Calculated properties

At the HSE06 level, EuMnSbF (Pmmn, no. 59) (at 1.5 GPa) shows a computed smallest direct gap of 1.169 eV and a largest spin moment on one atom of 6.699 μB.

At the GW (G₀W₀@LDA) level, aluminum arsenide (P42/mnm, no. 136) shows a computed smallest direct gap of 2.054 eV. As measured, AlAs (F-43m) has a smallest direct gap of 3.13 eV (Γ point).

At the DD-RSH-CAM level, Bi2STeBr2 (P3m1, no. 156) shows a computed smallest direct gap of 1.878 eV.

At the HSE06 level, Pb4CdSTe4 (R-3m, no. 166) ((0001) biaxial strain, ε = -0.8%) shows a computed smallest direct gap of 1.114 eV, an energy relative to the unstrained cell of 0.880 meV/atom and a mean in-plane stress, positive in tension of -0.565 GPa.